First-principles data

crystal	space group	method	lowest optical phonon at the zone centre (negative if imaginary) [cm⁻¹]
cubic ordered FrBa0.5Sr0.5F3	Fm-3m	HISS	-69.04